DFT (PBEsol) gives the Ge (111) surface (9.8 Å film, hydrogen-capped) a surface energy referenced to the bulk and molecular H₂ of 0.311 J/m2.

DFT-LDA predicts that the 4H-SiC (101̄0) surface (10.7 Å film, hydrogen-capped) has a surface energy referenced to the bulk and molecular H₂ of -0.292 J/m2.